Computed values

[DFT-r2SCAN] manganese disilicide (#225): V/N = 14.2 Å³ per atom
[PET-OMat-S (machine-learned potential)] ScPtCu4 (#216): E_f = -0.39 eV atom⁻¹
[DFT (LDA)] ordered In0.5Al0.5Sb (#156): V/N = 31.3 Å³ per atom
[EAM (force field)] Mg7Ti (P-6m2), +0.75% biaxial strain in the (0001) plane: V/N = 21.9 Å³ per atom
[PBEsol0] ordered Sn0.5Ge0.5O2 (#65): calculated lowest direct band-gap energy E_dir = 3.445 eV
[DFT (LDA)] La2ScAlO6 (C2/m), +3% biaxial strain in the (100) plane, other dimensions held: m_e* = 0.92 mₑ
[HSE03] ordered AlP0.5As0.5 (#156): calculated band gap = 2.02 eV
[DFT-PBE] CsHgSb (P63/mmc): bulk modulus K = 19 GPa
[MACE-MPA-0 (machine-learned potential)] gold dioxide (#141): Voigt–Reuss–Hill shear modulus = 13.23 GPa, Young's modulus E in the Hill approximation = 38.14 GPa, relative energy E_rel (reference: Fd-3m structure) = 47.12 meV/atom, ν_H = 0.441, speed of sound (longitudinal, polycrystalline) = 3.794 km/s, v_t (polycrystal) = 1.232 km/s
[DFT-r2SCAN] AgIn (#156) (remark: doubtful): electronic DOS in a window of about ±0.2 eV centered on the Fermi energy = 0.301 states/eV per atom
[DFT-PBEsol] Sc5In2GaN8 (#8), +0.75% axial strain in the [100] direction: directionally averaged hole effective mass (harmonic mean) = 0.741 mₑ, strain energy per atom = 0.651 meV/atom, axial stress under uniaxial loading (tensile positive) = 2.658 GPa
[DFT-r2SCAN] RbKGeF6 (#156) (remark: doubtful: it includes the strain energy of another functional's geometry): E_f = -2.98 eV atom⁻¹